DFT results

- tetragonal AlGa4Ir3 in #118, (001) face: DFT-r2SCAN work function 4.40 eV
- TaIr in Cmcm, (111) surface: DFT-r2SCAN work function 4.66 eV